Ti2PdZn (F-43m, cubic), In substituting for Zn, substituted fraction x = 1/8
functional: r²SCAN
lattice parameter along the a axis: 6.297 Å
doped-site bond distance d_avg, averaged over the 8 nearest neighbours: 2.806 Å
relative variation of the volume per atom: 1.686 %